First-principles data

Compound & Symmetry & System & Theory & Remark & Electron effective mass m* [m₀] & experiment \\
\hline
willemite-II silicon nitride & - & biaxial ε∥ = -3%, (110) plane & GFN1-xTB (tight binding) & - & 0.72 & Si3N4 (amorphous): electron mass = 0.5 m_e (film, approximate value) \\
Mg₄TeSSe₂ & Pm, No. 6 & - & AM05 & - & 0.22 & - \\
Ge₄SSe₂Te & Pm, No. 6 & [100]–[010] shear strain: +1.12% & rev-vdW-DF2 & doubtful & 0.22 & - \\
GaAl₂In₃P₃As₃ & Cm, No. 8 & -1% uniaxial deformation along [001] & DFT-PBEsol & - & 0.07 & - \\